Compound & Symmetry & Theory & Result & experiment \\
\hline
MgZn$_{3}$S$_{4}$ & P$\bar{4}$3m & r2SCAN+rVV10 & D$_{calc}$ 3.60 g/cm3; formation energy with respect to competing phases 26 meV/atom; atomization energy per atom 3.51 eV/atom & - \\
RbCu$_{2}$TaTe$_{4}$ & Ama2 & r2SCAN+rVV10 & D$_{calc}$ 6.08 g/cm3; formation energy with respect to competing phases -5 meV/atom; atomization energy per atom 3.96 eV/atom & - \\
Zr$_{5}$C$_{3}$N$_{2}$ & R$\bar{3}$m & r2SCAN & D$_{calc}$ 6.81 g/cm3; formation energy with respect to competing phases 8 meV/atom; atomization energy per atom 7.52 eV/atom; total density of states (TDOS) at E$_{F}$ 0.21 per eV per atom & - \\
HfTeO5 & C2/c & r2SCAN & D$_{calc}$ 7.34 g/cm3; formation energy with respect to competing phases -24 meV/atom; atomization energy per atom 5.45 eV/atom & - \\
NiRhSn$_{4}$ & I422 & r2SCAN & D$_{calc}$ 9.18 g/cm3; formation energy with respect to competing phases 80 meV/atom; atomization energy per atom 4.05 eV/atom; total density of states (TDOS) at E$_{F}$ 0.33 per eV per atom & - \\
PtHf$_{6}$Mo$_{11}$O$_{48}$ & Cm & r2SCAN+rVV10 & D$_{calc}$ 5.21 g/cm3; formation energy with respect to competing phases 71 meV/atom; atomization energy per atom 6.19 eV/atom & - \\
CaReB$_{4}$ & Cmmm & r2SCAN & D$_{calc}$ 7.23 g/cm3; formation energy with respect to competing phases -13 meV/atom; atomization energy per atom 6.17 eV/atom; total density of states (TDOS) at E$_{F}$ 0.12 per eV per atom & - \\
orthorhombic YCrO$_{3}$ & - & r2SCAN & D$_{calc}$ 5.75 g/cm3; formation energy with respect to competing phases -58 meV/atom; atomization energy per atom 6.44 eV/atom & density 5.746 g/cm³ (perovskite, from unit-cell volume) \\